DFT results

Calculations on the (110) surface of KI [Pm-3m] (6.1 Å film) with PBEsol+D3 yield an EA of 2.08 eV. As measured, KI (Fm-3m) has an electron affinity of 1.1 eV.
With PBE0@PBE, we obtain for a freestanding sheet of As₂Se₃ [#12] (N = 4 layers) an EA of 4.04 eV.
With PBEsol, we obtain for the (11-20) surface plane of InAlO₃ [#161] (7.7 Å thick) an EA of 4.83 eV.
Calculations on the (110) surface of Lu2Si2O7 [C2/m] (5.3 Å film) with r²SCAN yield an EA of 2.56 eV.
With PBE+D3, we obtain for the (110) surface plane of rock-salt NaCl [#225] (11.9 Å thick) an EA of 1.94 eV. In the lab, NaCl (rock salt, Fm-3m) shows an electron affinity of 0.5 eV (single crystal, from lowering of Na work function at Na colloids in NaCl, photoconductivity versus photoemission threshold).
Calculations on the (0001) surface plane of quartz-type GeO₂ (9.5 Å thick) with r²SCAN yield an EA of 4.42 eV.
Calculations on a freestanding sheet of alpha-PbO (layer count 1) with r2SCAN+rVV10 yield an EA of 1.78 eV.
Calculations on the (111) surface plane of diamond cubic Si [#227] (film thickness: 15.7 Å, termination: H) with PBE yield an EA of 3.84 eV.
Calculations on the (010) surface of MgCdZn2O4 [Amm2] (7.9 Å film) with WC yield an EA of 5.59 eV.
Calculations on the (100) surface plane of HfSnO₄ [#65] (13.6 Å thick) with PBEsol yield an EA of 6.03 eV.
Calculations on a freestanding sheet of Tl₂O [#166] (N = 4 layers) with optB86b-vdW yield an EA of 3.96 eV.
Calculations on the (10-10) surface of HgCdS2 [P63mc] (7.2 Å film) with HSE06@PBE yield an EA of 4.58 eV.